First-principles data

OH-terminated amorphous SiO$_2$ (4.1 OH nm⁻²), C atom (in a molecule with no bond to the surface; bonded to 3 H and Si; one of 3 alike) of intact adsorbed SiMe3F, adsorbed at an areal density of 0.69/nm²
functional: r2SCAN+rVV10
remark: one small patch, and a learned potential made the glass; the surface is metastable, as it has a lower form
d_C-H: 1.09 Å
d_C-Si: 1.85 Å
height above the topmost non-hydrogen atom of the adsorbate-free surface: -0.6 Å

clean Cu(100) surface, C atom (in C6H16NSi; bonded to H, N and 2 C; one of 2 alike) of reacted SiH3(NiPr2) (split into C6H16NSi (on Cu) and H (on Cu)), adsorbed at an areal density of 0.99/nm²
functional: r2SCAN+rVV10
remark: other products may be lower
d_C-H: 1.10 Å
d_C-N: 1.47 Å
bonded C–C distance: 1.52 Å
height above the topmost non-hydrogen atom of the adsorbate-free surface: 3.4 Å

bare Pt(111), C atom (bonded to H and 2 C, and to Pt of the surface) of intact adsorbed hexafluoroacetylacetone (enol), coverage 0.94 per nm²
functional: r2SCAN+rVV10
d_C-H: 1.09 Å
min. C-C bond distance: 1.43 Å
longest C–C bond length: 1.49 Å
C–Pt bond length to the surface: 2.16 Å
height above the topmost non-hydrogen atom of the adsorbate-free surface: 2.2 Å

unfunctionalized (10-10) face of ZnO in the wurtzite structure, C atom (bonded to 2 H, C and S) of intact adsorbed EtSH, adsorbed at an areal density of 0.75/nm²
functional: r2SCAN+rVV10
remark: at best metastable, as a reacted form is lower
d_C-H: 1.09 Å
bonded C–C distance: 1.51 Å
d_C-S: 1.83 Å
height above the topmost non-hydrogen atom of the adsorbate-free surface: 2.5 Å

Ge(100)-(2×1) with every dimer capped by one OH and one H, the OH groups aligned on one side of the row, C atom (in C6H18N3Ti; bonded to 3 H and N; one of 6 alike) of the adsorbed product of the step O-H* + Ti(NMe2)4 → O-Ti(NMe2)3* + HNMe2, adsorbed at an areal density of 0.78/nm²
functional: r2SCAN+rVV10
remark: the product may have lower forms
d_C-H: 1.10 Å
d_C-N: 1.45 Å
height above the topmost non-hydrogen atom of the adsorbate-free surface: 1.1 Å

bare Pnma-NiSi(010) (shortest cell edge along b), C atom (bonded to H and 2 C; one of 2 alike) of intact adsorbed RuCp2, adsorbed at an areal density of 0.89/nm²
functional: r2SCAN+rVV10
remark: the thin slab distorts; the surface is metastable, as it has a lower form; partly dissociated, with a bond stretched by over 18%
d_C-H: 1.08 Å
min. C-C bond distance: 1.37 Å
longest C–C bond length: 1.44 Å
height above the topmost non-hydrogen atom of the adsorbate-free surface: 3.1 Å

bare Ir(111), C atom (in C2H4; bonded to 2 H and C, and to Ir of the surface; one of 2 alike) of the adsorbed product of the step Et* → CH2=CH2* + H* (earlier: Et is adsorbed alone), coverage 0.98 per nm²
functional: r2SCAN+rVV10
remark: the product may have lower forms
d_C-H: 1.09 Å
bonded C–C distance: 1.49 Å
C–Ir bond length to the surface: 2.13 Å
height above the topmost non-hydrogen atom of the adsorbate-free surface: 2.2 Å

clean Mo(110) surface, C atom (bonded to H, 2 C and Ru, and to Mo of the surface) of intact adsorbed Ru(EtCp)2, adsorbed at an areal density of 0.89/nm²
functional: r2SCAN+rVV10
remark: partly dissociated, with a bond stretched by over 18%
d_C-H: 1.09 Å
min. C-C bond distance: 1.51 Å
longest C–C bond length: 1.55 Å
d_C-Ru: 2.23 Å
C–Mo bond length to the surface: 2.23 Å
height above the topmost non-hydrogen atom of the adsorbate-free surface: 2.3 Å